| Formula | Symmetry | Method | Result |
|---|---|---|---|
| Mg<sub>3</sub>VO<sub>4</sub> | P2/c | r2SCAN+SOC | computed E<sub>g</sub> (direct) 2.140 eV |
| ScBi<sub>2</sub>InO<sub>6</sub> | R3 | DFT-r2SCAN | V/N 14.1 A^3/atom |